Formula & Symmetry & Functional & Mean electron mass [electron masses] \\
\hline
Cs3PbZn2F9 & #164 & DFT (r2SCAN) & 0.54 \\